DFT results

With HSE06, we obtain for interstitial H next to interstitial H in ZrSiO4 (I41/amd) (in its lowest form at each charge) (remark: the pair may not be bound; not checked against measurements) an ε(-2/0) − E$_v$ of 5.62 eV, a dε(0/-2)/dP, referenced to the VBM of 11 meV/GPa and a pressure coefficient of the (0/-2) transition level relative to the conduction band, as depth below the CBM of 17 meV/GPa.
Calculations on Ta$_{\mathrm{Ge}}$ in orthorhombic GeSe with DD-RSH-CAM (remark: spin-orbit coupling matters here, and is left out; less sure for a partly filled d or f shell) yield an ε(-1/0) − E$_v$ of 1.04 eV and an E$_c$ − ε(-1/0) of 0.26 eV.